1. trigonal ordered Ba<sub>0.5</sub>Ca<sub>0.5</sub>ZnSn (No. 164): HSE06 (remark: doubtful: it includes the strain energy of another functional's geometry) enthalpy of formation -0.6 eV per atom
2. (001) tetragonal HfBa<sub>2</sub>O<sub>4</sub> surface (No. 139), 6.7 Å film: PBEsol surface energy 0.6 J/m2